Calculated properties

When ordered TiSi0.5Ge0.5O4 (space group Pmma, orthorhombic) is calculated with DD-r²SCANH, the computed smallest direct gap is 3.212 eV.
When the lead titanium ruthenium oxide Pb4TiRuO8 (space group Cmmm, orthorhombic) is calculated with r2SCAN, the volume is 14.2 Å³ per atom.
We ran PBEsol on the yttrium silver silicide Y2Ag5Si2 (space group P4/mmm, tetragonal) and found that its bulk modulus is 98 GPa.
We ran r2SCAN on MnCoY2CSi2 (space group Cm, monoclinic) (-1% uniaxial strain along [001]) and found that its lattice constant a is 10.57 Å, its lattice constant b is 3.934 Å, its lattice constant c is 6.683 Å, its density is 5.559 g/cm³, its mean distance to the nearest neighbour is 2.145 Å and its shortest distance from Co to its first shell of neighbours is 1.825 Å.